Crystal  Case  Functional  Remark  Result
an isolated pair of neutral Li and C atoms  lowest electronic state found, the interaction energy over the bare nuclei's repulsion  scalar-relativistic r²SCAN  not checked against measurements  screening function φ(0.05 Å) 0.754; screening function φ(0.07 Å) 0.683; screening function φ(0.1 Å) 0.598; screening function φ(0.125 Å) 0.540; screening function φ(0.15 Å) 0.490; screening function φ(0.2 Å) 0.404
gas-phase reaction Nb2I10 → 2 NbI5  -  ωB97M(2)//PBE0-D3(BJ)  not checked against measurements  heat of dissociation at 298 K 86.0 kJ/mol